DFT results

PBEsol ΔSCF on r2SCAN geometries run on amorphous HfO2 sandwiched between two Ru(0001) electrodes, Ru atom (bonded to 9 Ru at 2.59 to 2.73 Å and 2 Hf at 3.15 to 3.27 Å; 2.2 Å from the defect's centre; in the electrode's outer plane) at an O vacancy (2.2 Å into the amorphous HfO2 from the electrode's outer plane) in a stack (remark: atoms' shifts narrowly missed their lab check; one small model of the interface; the stack has a lower, rebuilt form; includes a wider rearrangement of the stack) finished: shift in Ru 3d core-electron binding energy (CEBE) on going from RuO4 gas (vacuum-level zero) to the solid (Fermi-level zero) = -15.01 eV, Ru 3d XPS chemical shift from the mean line of the electrode interior in the defect-free stack = -0.43 eV, Ru 3d binding energy shift due to initial-state effects, relative to the line averaged over the electrode interior before the defect is introduced = -0.35 eV, screening contribution to the Ru 3d binding-energy shift, referenced to the average inside the electrode of the defect-free stack = -0.08 eV
r2SCAN+rVV10 run on Si0.5Ge0.5(100), with OH on each dimer's Si and H on its Ge, on alternate sides of the row, after replacing 3.3 OH per nm² by Cl, A = 1.23 nm² per surface cell (remark: from a provisional projection; one random arrangement of the alloy) finished: mean ICOHP before surface modification of the Si–Ge and Si–Si backbonds that stay unbroken (surface Si that binds 1 of the added Cl atoms) = -5.37 eV, avg. ICOHP of intact Si–Ge/Si–Si back bonds, after modification, surface Si with 1 added Cl = -5.29 eV
r2SCAN-D4//ωB97X-D3(BJ) run on gas-phase dissociative ionization e⁻ + nPrCHO → CH3CH2CHCHO + H⁺ + 2 e⁻, parent molecule: butanal finished: 0 K thermochemical threshold energy = 17.16 eV
optB86b-vdW on r2SCAN geometries run on Al2 Cu1 [No. 140], point defect Co_Cu, Δμ_i ≤ 0 and vacancy E_f ≥ 0 as the only bounds on the rich limits, no limits from other compounds (remark: not checked against measurements) finished: Co impurity formation energy in the Cu-rich limit, referenced to bulk Co = -0.73 eV, Co impurity formation energy in the Al-rich limit, referenced to bulk Co = -1.21 eV
PBEsol + Boltzmann transport with a constant mean free path run on Li2 Pd1 Sb1 [No. 216], r2SCAN-relaxed structure (remark: the same calculation in r2SCAN missed its lab check) finished: apparent carrier concentration from the magnitude of the mean Hall coefficient at 295 K = 2.53 ×10²² cm⁻³, Hall mobility at 295 K normalized to a 1 nm mean free path = 2.12 cm²/Vs
r2SCAN-D4/SMD//B3LYP-D4 run on splitting of the silicon model compound Si(SiH3)(OH)2-SiH3 at the Si-Si bond by HF in water, 3 extra explicit H2O, [etchant] = 1 M, associative pathway (remark: this method missed its lab check) finished: ΔG‡ at 25 °C (maximum rise in G from the reactants or any prior minimum) = 69.5 kJ mol⁻¹, log10 of the Eyring rate constant per bond (s⁻¹) at 25 °C and 1 M etchant = 0.6
r2SCAN ΔSCF run on In-Zn-O in the amorphous phase (In:Zn at. ratio 1:2), O atom (of those within 4 Å) whose 1s level changes most at interstitial H (charge -1) (remark: not checked against measurements; a learned potential made the glass; some sites may ionize in a larger cell; some sites aren't minima in HSE06; some sites include a lasting rearrangement of the glass; most sites probably have a lower form) finished: 1-standard-deviation spread of the O 1s XPS chemical shift over 8 sites = 0.29 eV
CCSD(T)//ωB97X-D3(BJ) run on gas-phase dissociative attachment (e + ReO2(NH2) → NH2⁻ + ReO2) (remark: not checked against measurements; some of this molecule's thresholds have a large triples correction) finished: 0 K thermochemical threshold energy = 3.95 eV
PBE0-D3(BJ)//ωB97X-D3(BJ) run on gas-phase dissociation Zr(MeCp)(OMe) → Zr(OMe) + MeCp (remark: not checked against measurements) finished: ΔE_diss(0 K) = 4.59 eV
ωB97X-D3(BJ) run on gas-phase ligand substitution of the iridium acetylacetonate complex Ir(acac)(CO)2 with SiH2Cl2 yielding IrCl(CO)2 and SiH2ClOC(CH3)(CHC(CH3)(O)), acac: acetylacetonate finished: entropy of the singlet transition state for step 2 of 2 relative to the separated reactants at 298 K and 1 bar = -167.8 J/(mol K), ZPE(TS) − ΣZPE(separated reactants) for step 2 of 2 on the singlet path = 1.4 kJ mol⁻¹
r2SCAN meta-GGA run on In-Zn-O in the amorphous phase (In:Zn at. ratio 1:1), O atom (bonded to 1 In and 3 Zn at 1.94 to 2.28 Å), quenched structure 4, no defects (remark: such values missed their lab check; a learned potential made the glass) finished: ¹⁷O quadrupole coupling constant (C_Q) = -1.65 MHz, EFG asymmetry parameter η = 0.20
r2SCAN+rVV10 run on amorphous SiO2 with one OH group per six Si atoms (Si36O75H6 model), reaction Si-O + HF → Si-F + H-O of one molecule with one Si-O bond, product of attack on a representative 1.62 Å Si–O bond, attacked Si initially coordinated by 4 O, leaving O by 2 Si at 131° to that bond (remark: the glass is a bond-switching model; the attacked bond doesn't fully break) finished: d(Si–O) between the attacked and leaving atoms = 2.00 Å, Si–F distance (attacked atom to the molecule's F) = 1.65 Å, distance d(F–H) between the molecule's F and the H being transferred = 2.81 Å, interatomic distance between the departing O and the migrating H = 1.01 Å
PBEsol + a Boltzmann-Landauer line model run on polycrystalline bcc W interconnect line with a 1 nm nonconducting liner, trench twice as deep as wide, 295 K, diffuse walls, no grain boundaries (remark: not checked against measurements; some of the line model's inputs missed their lab checks) finished: line resistance per unit length at 12 nm trench width = 459 Ω/μm
r2SCAN ΔSCF run on low-density a-InGaZnO4 model with ρ = 5.24 g·cm⁻³, metal with a share of the trapped electrons at interstitial H (charge -1; with two electrons trapped on metals) (remark: not checked against measurements; a learned potential made the glass; without the cell's charged background, about 0.2 eV higher per unit of positive charge; some sites may ionize in a larger cell; most sites include a lasting rearrangement of the glass; most sites are probably less stable than at charge +1) finished: ΔE_B(Zn 2p) relative to the Zn average in the defect-free film (mean of 4 sites where the atom is Zn) = 0.12 eV, lower end of the range of Zn 2p binding-energy shifts ΔE_b at 4 Zn sites (zero at the Zn mean of the film without defects) = -0.19 eV, Zn 2p binding energy minus its mean over Zn atoms in the defect-free film, highest of 4 sites where the atom in question is Zn = 0.64 eV
r2SCAN+rVV10 run on amorphous HfO2 with 6.7×10¹⁴ OH/cm², reaction O-H* + Hf(NMe2)4 → O-Hf(NMe2)3* + HNMe2 (Hf(NMe2)4 = tetrakis(dimethylamido)hafnium) at a full inhibitor layer of trimethoxy(phenyl)silane (bound by SiPh(OMe)3 + H* → SiC8H11O2* + CH4O; 2.5 per nm²), less one molecule per cell,, slab cell with a surface area of 1.19 nm² (remark: not checked against measurements; a surface atom is drawn up, over an unknown barrier; one patch of a glass that a learned potential made; the reference layer relaxed to a lower form) finished: reaction energy before product desorption, relative to the separated reactants = -0.96 eV, reaction energy from the separated reactants to the separated products = -0.72 eV
r2SCAN + Boltzmann transport with a constant mean free path run on B2 Ir5 Sc2 Si1 [No. 127], r2SCAN-relaxed structure (remark: not checked against measurements) finished: relative resistivity change in a transverse magnetic field (orbital effect, averaged over three axes, B times mean free path of 100 T nm) = 1.8 %, relative resistivity change in a transverse magnetic field (orbital effect, averaged over three axes, B times mean free path of 1000 T nm) = 41 %, ordinary (orbital) longitudinal magnetoresistance averaged over three axes at a field–mean-free-path product of 100 T nm = 1.5 %, ordinary (orbital) longitudinal magnetoresistance averaged over three axes at a field–mean-free-path product of 1000 T nm = 30 %
HSE06 (partly with r2SCAN force constants) + T-matrix and Boltzmann transport run on zinc-blende BP [F-43m], Si on B's site, charge +1, no free-carrier scattering, 1e20 defects/cm³, 300 K, relaxation-time approximation (remark: the same calculation in r2SCAN missed its lab check on dopants that give free carriers) finished: phonon frequency at 50% thermal conductivity accumulation = 4.1 THz, phonon mean-free-path threshold below which 50% of heat conduction occurs = 890 nm
rev-vdW-DF2 run on SiHCl2* dissociation to SiHCl* + Cl* on the CoSi2(110) surface exposing both Co and Si (remark: this method missed its lab check) finished: forward activation barrier from the adsorbed reactant = 0.28 eV
HSE06 on r2SCAN geometries run on In-Ga-O in the amorphous phase (In:Ga at. ratio 2:1), O atom (bonded to 4 In; 2.98 Å from the defect) at interstitial H (charge -1; as H on metal; nearest metals In at 1.9 Å, In at 2.0 Å, In at 2.4 Å, Ga at 2.7 Å and Ga at 3.2 Å) (remark: such values missed their lab check; a learned potential made the glass; usually not the lowest form at this charge) finished: ¹⁷O quadrupole coupling constant (C_Q) = 3.04 MHz
LAK on r2SCAN geometries run on InAs (F-43m) with Cd on 1.56% of the In sites (2.8×10²⁰ cm⁻³), periodic array of neutral dopants, at the undoped r2SCAN+rVV10 lattice, no spin-orbit coupling (remark: not checked against measurements) finished: VBM shift upon doping, with host-core alignment = 0.049 eV, retained spectral weight at the valence band maximum (VBM) = 96 %, fraction of the valence band edge state on cadmium = 1.6 %, doping-induced conduction band edge shift (aligned at the host cores) = 0.033 eV, retained spectral weight at the conduction band minimum (CBM) = 99 %, cadmium character of the conduction band edge = 0.5 %
r2SCAN+rVV10//rev-vdW-DF2 run on solid In(C11H24N3)3 (C11H24N3 has SMILES CCN(CC)C(=NC(C)C)[N-]C(C)C), C2/c molecular crystal with 2 formula units in the primitive unit cell (remark: the same calculation in rev-vdW-DF2 missed its lab check on differences between like compounds) finished: static sublimation energy without vibrational contributions = 171.8 kJ mol⁻¹, ΔH_subl at 298 K (est., static energy less 2RT) = 166.8 kJ mol⁻¹
HSE06 hybrid DFT run on B19 MoRh (remark: not checked against measurements; the lattice has imaginary phonons at 295 K in one or more functionals) finished: ρ₀λ product along a (constant mean free path approximation) = 6.89 ×10⁻¹⁶ Ω m², (ρ₀λ)_b, constant mean free path = 5.22 ×10⁻¹⁶ Ω m², ρ₀λ product along c (constant mean free path approximation) = 7.50 ×10⁻¹⁶ Ω m², product of bulk resistivity and electron mean free path, averaged over current directions, with constant mean free path = 6.38 ×10⁻¹⁶ Ω m²
ωB97M-V//ωB97X-D3(BJ) run on the gas-phase reaction Al(CH3)3 + SiCl(OSiH3)3 → Al(CH3)2Cl + Si(CH3)(OSiH3)3, second reactant: a molecular model of a chloride; surface modeled: silica (remark: not checked against measurements) finished: 298 K activation enthalpy for the singlet channel measured from the separated-reactant asymptote = 64.8 kJ mol⁻¹
r2SCAN meta-GGA run on diamond cubic Si, Pt_Si–Na_i, overall spin moment 0 μB when the defect charge is +1, 1 μB when it is 0 (remark: the spin is unsure; other motions may carry the capture; the carrier changes its orbital on the way; such barriers missed their lab check, and real ones can be far lower) finished: Marcus activation energy for hole capture by the defect in charge state 0 = 0.11 eV
ωB97M-V/C-PCM//B3LYP-D4 run on the aqueous oxidation of the Ge-Ge bond of GeH2(GeH3)-GeH3 (a cluster model of germanium) by H2O2 with HF, 3 further explicit waters, etchant at 1 mol/L, its parts already together, one-step oxidation (remark: this method missed its lab check; B3LYP-D4 and ωB97M-V disagree, so the saddle may be misplaced; probably too high, as this functional overestimates saddles with a long O-O bond; ωB97M-V's barriers for Ge and SiGe are far above those from measured etch rates) finished: ΔG‡ at 25 °C (maximum rise in G from the reactants or any prior minimum) = 178.4 kJ mol⁻¹, per-bond log10 TST rate (rate in s⁻¹) for 1 M preassociated etchant at T = 25 °C = -18.5
r2SCAN meta-GGA run on Σ3 (111)[1-10] symmetric tilt grain boundary of CsCl-structured RuAl with substitutional Ni on Ru sites, 1.62 at/nm² of solute (remark: not checked against measurements; the solute's site lies off the boundary plane) finished: most-stable-site segregation energy, bulk RuAl same-site reference, negative when bound = 0.18 eV
r2SCAN meta-GGA run on interstitial Cu in amorphous Sc2O3, E_F at midgap (remark: not checked against measurements; a learned potential made the glass) finished: most stable charge state = 1 e
r2SCAN+rVV10//rev-vdW-DF2 run on H atom adsorbed on Rh(111) at an O precoverage of 9.9 nm⁻², lateral cell area: 1.01 nm² (remark: the same calculation in rev-vdW-DF2 missed its lab check on clean surfaces; the search may have missed a lower arrangement of the layer; the slab's lower magnetic state isn't used) finished: ΔE_form, H2(g) reference = -0.16 eV, shift in adsorption energy vs. the clean surface (positive if weaker) = 0.47 eV
optB88-vdW//r2SCAN+rVV10 run on amorphous SiO2 with 4.1 OH per nm², reaction O-H* + HfCp(NMe2)3 → O-Hf(C5H5)(NMe2)2* + HNMe2 (HfCp(NMe2)3 = (cyclopentadienyl)tris(dimethylamido)hafnium) at a full inhibitor layer of 1,2,4-triazole (bound by triazole + OH* → C2H2N3* + H2O; 3.4 per nm²), less one molecule per cell,, 1.45 nm² cell (remark: not checked against measurements; from a constrained structure, not a true saddle; one patch of a glass that a learned potential made; the slab has a lower form) finished: ΔE‡ relative to the separated reactants = -0.81 eV, E_TS − E_IS, with the adsorbed state as initial state (IS) = 0.37 eV, transition-state energy difference between the inhibited and uninhibited surfaces (inhibited − uninhibited, each at its best site) = 1.09 eV
r2SCAN+rVV10 run on yttrium-doped tetragonal Hf0.5Zr0.5O2 (space group P42/nmc) with Y on 12.5% of its cation sites and compensating vacancies on 3.12% of its O sites, coherent with the (111) plane of the polar phase at -2% biaxial strain, in its own most stable orientation, one SQS supercell (Hf14Zr14Y4O62) finished: mass density ρ = 7.984 g/cc, effective polar phonon frequency ω_eff = 230 cm-1
scalar-relativistic CCSD(T) run on isolated neutral Si–Bi atom pair, pair energy minus the sum of the isolated-atom energies, lowest state found (remark: not checked against measurements) finished: interaction energy ΔE_int at 0.5 Å = 1726.6 eV, interaction energy ΔE_int at 0.6 Å = 984.8 eV, interaction energy ΔE_int at 0.7 Å = 598.5 eV, interaction energy ΔE_int at 0.8 Å = 368.4 eV, interaction energy ΔE_int at 0.9 Å = 229.3 eV
B2GP-PLYP-D3(BJ)//ωB97X-D3(BJ) run on gas-phase ion-pair formation e⁻ + GaMe(NCO) → Ga(NCO)⁻ + CH3⁺ + e⁻ (remark: not checked against measurements) finished: 0 K thermochemical threshold energy = 10.37 eV